Ti3MoCo2 [Fmm2] was studied in rSCAN, where its N(E) within ~0.2 eV of E_F equals 1.224 states/eV per atom.